Computed values

A surface Ru atom (bonded to O and 9 Ru, and to 2 C of the adsorbate; 0.9 Å below the adsorbate-free surface's top heavy atom) beside intact adsorbed CoCp(CO)2 on (0001) face of ruthenium with 25% of its hcp hollows filled by oxygen in a 2×2 superstructure (at a coverage of 0.99/nm²) was studied in r²SCAN+rVV10, where its Ru–O bond length equals 2.05 Å, its shortest Ru–Ru bond length equals 2.69 Å, its longest Ru–Ru bond equals 2.81 Å, its shortest Ru(surface)–C(adsorbate) bond length equals 2.11 Å and its d_max(Ru–C) to the adsorbate equals 2.12 Å.